Q: What does r2SCAN give for ScZrMnCo3 in R3m, no. 160?
A: The density is 7.15 g/cm³, the energy above competing phases is 43 meV/atom, the cohesive energy is 4.78 eV/atom and the states at Fermi level is 0.68 per eV per atom.

Q: What does r2SCAN give for the (011) facet of InVO4 in Cmcm, no. 63?
A: The adsorption energy of H2O by r2SCAN is -1.24 eV.

Q: What does r2SCAN give for the (511) facet of pyrite-type ZnSe2?
A: The surface energy is 0.34 J/m².

Q: What does G₀W₀@r²SCAN give for stishovite (SiO2)?
A: The computed least direct gap by G0W0 with spin-orbit coupling is 9.14 eV and the computed excess of the least direct gap over the band gap by G0W0 with spin-orbit coupling is 0.00 eV.

Task: estimate the r2SCAN result for BaGa2Se4 in Cccm, no. 66.
Answer: bulk modulus 30 GPa

Q: What does r2SCAN give for Mg3Au6In in P2_1/m, no. 11?
A: The formation energy is -0.44 eV per atom.

Task: estimate the r2SCAN result for BaAu4Zn6 in P-6m2, no. 187.
Answer: magnetic moment 0.00 μB per atom

Q: What does a hydrogen-like model (on r²SCAN+rVV10's band mass) give for the Ar interstitial in In2SnS in I-42d, no. 122 (remark: a hydrogen-like estimate)?
A: The defect's donor level, below the conduction-band bottom is 0.00 eV and the defect's deepest level, from the nearer band edge is 0.01 eV.

Q: What does r²SCAN+rVV10 give for Cs4ZrTe4 in P-1, no. 2?
A: The density is 4.38 g/cm³, the energy above competing phases is -19 meV/atom and the cohesive energy is 3.41 eV/atom.

Q: What does PBEsol give for SrCu2Ga in R-3m, no. 166?
A: The shear modulus is 29 GPa and the Young's modulus is 75 GPa.

Q: What does r²SCAN+rVV10 give for Ti3Cd in Pm-3m (no spin)?
A: The density is 6.08 g/cm³, the cohesive energy is 3.98 eV/atom and the states at Fermi level is 1.173 per eV per atom.

Q: What does r2SCAN give for cubic perovskite SrCoO3 in Pm-3m, no. 221?
A: The shear modulus is 76 GPa and the Young's modulus is 196 GPa.

Task: estimate the r2SCAN result for Sn2Te3 in R-3m.
Answer: shear modulus 6 GPa and Young's modulus 17 GPa

Q: What does r2SCAN give for Nb8Rh23Ir in P4/mmm, no. 123?
A: The formation energy is -0.58 eV per atom.

Q: What does HSE06 give for ZnTiNb2O8 in C2/c, no. 15?
A: The computed least direct gap is 4.58 eV and the computed band gap with spin-orbit coupling is 4.50 eV.

Task: estimate the RPBE result for the (001) facet of Hf3Te2 in I4/mmm, no. 139 (remark: on (001), next to Hf and Te).
Answer: barrier to splitting gaseous H2 in RPBE 2.67 eV, transition-state energy for splitting H2 in RPBE 2.67 eV and energy of H2's fragments side by side in RPBE 2.42 eV